DFT results

At the DFT (LDA) level, gamma-TeO2 (P212121) shows a conduction-band effective mass of 0.73 m_e.
At the vdW-DF-C09 level, orthorhombic tin selenide (#62) (-1.5% uniaxial strain parallel to [001]) shows a conduction-band effective mass of 0.18 m_e.
At the DFT (r2SCAN) level, ordered Cd0.5Hg0.5SiP2 (#82) (with the lattice vectors of MgHgSi2P4) shows a conduction-band effective mass of 0.32 m_e.
According to hybrid DFT (HSE06), CdPb4Te5 (#139) has a conduction-band effective mass of 0.17 m_e.
According to DFT (r2SCAN), PbSr4Te5 (#139) has a conduction-band effective mass of 0.19 m_e.
According to DFT-PBEsol, Cd2InO6Ta (#146) has a conduction-band effective mass of 0.29 m_e.
According to mTASK, Al2Ge2O7 (#12) (P = 9 GPa) has a conduction-band effective mass of 0.42 m_e.
At the DFT-PBEsol level, HgS2TeZn2 (#119) shows a conduction-band effective mass of 0.06 m_e.
At the DFT (r2SCAN) level, ordered Mg0.6Hg0.4S (#119) (with the lattice vectors of Mg3Hg2Se5) shows a conduction-band effective mass of 0.21 m_e.
According to DFT (LDA), LiNOTi (#59) (remark: doubtful) has a conduction-band effective mass of 0.82 m_e.
At the DFT (r2SCAN) level, In2N4ScY (#160) ((0001) in-plane biaxial strain of +3%, no out-of-plane cell relaxation) shows a conduction-band effective mass of 0.22 m_e.
At the DFT (LDA) level, cubic cesium lead fluoride shows a conduction-band effective mass of 0.36 m_e.